Simulation summary

Within LAK on r2SCAN geometries, α-Ga2O3:Mo (R-3c) with Mo_Ga on 6.25% of Ga sites, 2.6×10²¹ cm⁻³ (non-SOC calculation, ordered array of neutral impurities, host at its undoped r2SCAN lattice constants) (remark: not checked against measurements) is found to have a calculated mean energy of the majority-spin Mo d level in the gap above the valence band edge of 2.74 eV, a calculated bottom of the majority-spin molybdenum d band inside the band gap above the valence-band edge of 2.67 eV, a calculated upper band edge of the in-gap Mo d level (majority spin) above the VB edge of 2.86 eV, an occupancy of the majority-spin Mo d-like gap state of 100 % and a localization on Mo of the majority-spin Mo d level in the gap of 79 %.
Mo_Sn-doped Zn2SnO4 (P4122) at 25% site fraction, 3.1×10²¹ Mo/cm³ (non-SOC calculation, ordered array of neutral impurities, host at its undoped r2SCAN lattice constants) was studied in HSE06 on r2SCAN geometries (remark: not checked against measurements), where its calculated mean energy of the majority-spin Mo d level in the gap above the valence band edge equals 1.79 eV, its calculated bottom of the majority-spin molybdenum d band inside the band gap above the valence-band edge equals 1.65 eV, its calculated upper band edge of the in-gap Mo d level (majority spin) above the VB edge equals 1.92 eV, its occupancy of the majority-spin Mo d-like gap state equals 100 % and its localization on Mo of the majority-spin Mo d level in the gap equals 71 %.